First-principles data

HSE06 run on monoclinic Ag2InSbTe4 (C2, monoclinic) finished: computed band gap = 0.94 eV
optB88-vdW run on monoclinic Al2CoSr (P21/m, monoclinic) finished: computed band gap = 0.00 eV
vdW-DF-cx run on NbRe (Cmmm) finished: computed band gap = 0.00 eV [lab value: NbRe (phase not stated): band gap 0 eV (a metal, no gap)]
HSE06 run on rhombohedral Ga3MgNi4 (R-3m, rhombohedral), at 8 GPa finished: computed band gap = 0.00 eV
PBEsol run on rhombohedral H6TiZn (R-3m, rhombohedral) finished: computed band gap = 0.00 eV
HSE06+D3(BJ) run on triclinic C3H3N7Se3 (P-1, triclinic) finished: computed band gap = 0.00 eV
HSE06+D3 run on Li2TeCl6 (P-31m), +3% uniaxial strain along [1-100] finished: computed band gap = 3.52 eV
HSE06 run on monoclinic CdPb3S3Se3Zn2 (Cm, monoclinic) finished: computed band gap = 1.73 eV
PBEsol run on SbAs3S4Te2 (Cm), on the lattice of SbGa3S4Te2 finished: computed band gap = 0.41 eV
HSE03 run on orthorhombic Cd6Mg2Sr (Immm, orthorhombic) finished: computed band gap = 0.00 eV
PBEsol run on Hg2MgTe3 (I4/mmm) finished: computed band gap = 0.00 eV
GLLB-SC run on Ga6PAs5 (Cm), -3% biaxial strain in the (010) plane, other dimensions held finished: computed band gap = 1.61 eV